DFT results

r2SCAN+rVV10 and r2SCAN gives P-Cu2WS4 an electron Fröhlich parameter α_e of 0.165, an electron polaron binding energy of 7.7 meV, an electron effective mass including polaronic renormalisation of 1.1 m₀, a Fröhlich polaron coupling constant for holes of 0.169, a polaron binding energy for holes of 7.8 meV and a hole polaron effective mass of 1.1 m₀. HSE06 with spin–orbit coupling gives holes in tetragonal barium calcium titanium hydride (BaCa2Ti2H14) (I4/mmm, tetragonal) an absolute Seebeck coefficient S(T = 300 K) at doping level N = 1e+18 cm⁻³ of 594 uV/K, an absolute Seebeck coefficient S(T = 300 K) at doping level N = 1e+19 cm⁻³ of 396 uV/K, an absolute Seebeck coefficient S(T = 300 K) at doping level N = 1e+20 cm⁻³ of 198 uV/K and an absolute Seebeck coefficient S(T = 300 K) at doping level N = 1e+21 cm⁻³ of 38 uV/K.